Q: What does r²SCAN+rVV10 give for Ce₃LiK₄S₈ in No. 166?
A: The Ce atomic magnetic moment μ(Ce) is 0.39 μB.

Q: What does r2SCAN give for RaGe6N8 in Imm2?
A: The electron DOS mass m_de is 0.99 m0, the effective density of states for electrons at T = 300 K is 2.5e+19 per cm³, the energy separation between the two lowest conduction bands is 0.34 eV, the hole effective mass is 1.8 m0, the effective hole mass for density of states calculations is 4.4 m0 and the valence-band effective DOS at 300 K is 2.3e+20 per cm³.

Q: What does r²SCAN+rVV10 give for ScPTe in No. 59?
A: The tellurium 5p occupation number per atom is 4.5 and the Te 5p-band center vs. E_F (occupied states) is -2.23 eV.

Q: What does r²SCAN+rVV10 give for TcC₅O₅Br in No. 62?
A: The unsigned quadrupole coupling constant (QCC) of Br is 291 MHz and the max. NQR freq. (Br) is 146 MHz.

Task: estimate the r2SCAN result for BiNiCeH₂ in No. 194.
Answer: magnitude of m_s(Ce) with SOC 0.97 μB

Q: What does r2SCAN give for Cu₂Ni₅Co in No. 139?
A: The E_f is 0.03 eV per atom.

Q: What does r2SCAN give for MnNa₃Sb₂Se₆ in No. 12?
A: The electric field gradient V_zz at Mn is 0.30 ×10²¹ V/m², the manganese electric field gradient (EFG) asymmetry parameter is 0.77, the unsigned quadrupole coupling constant (QCC) of Mn is 2.39 MHz, the max. NQR freq. (Mn) is 0.657 MHz, the electric field gradient V_zz at Sb is 0.63 ×10²¹ V/m² and the antimony electric field gradient (EFG) asymmetry parameter is 0.25.

Task: estimate the r2SCAN result for Sn₂Sc₂BaO in No. 123.
Answer: real dielectric function ε_1(633 nm) 5.6 and imaginary relative permittivity (2nk) at 633 nm 12

Task: estimate the r2SCAN result for InAg₂Y₂ in No. 127 (remark: metallic, and in good metals electrons carry most of the heat).
Answer: bulk-to-shear modulus ratio 2.58, longitudinal sound velocity 3.96 km s⁻¹, shear wave velocity 2.00 km s⁻¹, v_m 2.24 km s⁻¹, Θ_D 232 K and κ_L,min 0.53 W/m-K

Q: What does r²SCAN shifted to the HSE06 gap give for WZnCa₂O₆ in No. 12?
A: The n(0) is 2.09, the clamped-ion dielectric permittivity ε(∞) is 4.37, the index of refraction n for 589 nm light is 2.15, the static electronic birefringence is 0.026, the birefringence at a wavelength of 589 nm is 0.030 and the V_d is 27.

Q: What does r2SCAN give for PdRuLa₂C in No. 123?
A: The electric field gradient V_zz at La is -27.0 ×10²¹ V/m², the lanthanum electric field gradient (EFG) asymmetry parameter is 0.30, the unsigned quadrupole coupling constant (QCC) of La is 134 MHz, the max. NQR freq. (La) is 28.5 MHz, the electric field gradient V_zz at Ru is -33.0 ×10²¹ V/m² and the ruthenium electric field gradient (EFG) asymmetry parameter is 0.00.

Task: estimate the r2SCAN result for InAu₃Mn in No. 11.
Answer: electric field gradient V_zz at Mn -1.13 ×10²¹ V/m², manganese electric field gradient (EFG) asymmetry parameter 0.04, unsigned quadrupole coupling constant (QCC) of Mn 9.02 MHz, max. NQR freq. (Mn) 2.71 MHz, electric field gradient V_zz at In -1.08 ×10²¹ V/m² and indium electric field gradient (EFG) asymmetry parameter 0.34

Task: estimate the r2SCAN result for La8Al in I4/mmm.
Answer: CIELAB lightness L* 89, CIELAB red-green coordinate a* -1, b* (CIELAB color) 0.00 and CIE 1976 a,b chroma 1

Task: estimate the r2SCAN result for MgK₂H₄ in No. 139.
Answer: average Bader volume of K 21.6 Å³, average Bader volume of Mg 6.0 Å³ and average Bader volume of H 14.9 Å³

Task: estimate the r²SCAN+rVV10 result for Y₄SiTe₂Se in No. 10.
Answer: bulk modulus K 71 GPa

Task: estimate the r2SCAN result for Tl₄K₂O₇ in No. 162.
Answer: minimum thallium–oxygen bond distance d_min 2.09 Å and minimum potassium–oxygen bond distance d_min 3.01 Å

Q: What does r2SCAN give for RhAu8 in I4/mmm?
A: The optical absorption per unit volume of a small spherical particle in water between 400 and 700 nm is 21 μm²/μm³ and the optical absorption per unit volume of a small spherical particle in water between 700 and 1350 nm is 3.5 μm²/μm³.

Task: estimate the r2SCAN result for SnNb₆Sb in No. 38.
Answer: worst-axis ρ_0λ 29.2 ×10⁻¹⁶ Ω m²

Task: estimate the HSE06 result for La₂CaBa₃Te₆ in No. 12.
Answer: calculated bandgap energy 0.00 eV

Q: What does r2SCAN give for Au₆La₂Ca in No. 191?
A: The average volume per atom is 23.9 A^3/atom.

Task: estimate the r2SCAN result for RhLaCa₃ in No. 12.
Answer: absorptive part of the interband relative permittivity at 3 eV 6.4 and absorptive part of the interband relative permittivity at 5 eV 3.7

Task: estimate the r2SCAN result for OsCa₂NaO₆ in No. 14.
Answer: average Bader volume of Na 7.4 Å³, average Bader volume of Ca 11.8 Å³, average Bader volume of Os 9.2 Å³ and average Bader volume of O 14.0 Å³

Q: What does r2SCAN give for KCr3Se3 in P63/m?
A: The mean atoms-in-molecules (AIM) charge on K is 0.83 e, the mean atoms-in-molecules (AIM) charge on Cr is 0.81 e and the mean atoms-in-molecules (AIM) charge on Se is -1.09 e.

Q: What does r²SCAN+rVV10 give for IrAgK₂Br₆ in No. 148?
A: The bromine 4p occupation number per atom is 5.5 and the occupied Br 4p band center relative to the valence band maximum is -2.63 eV.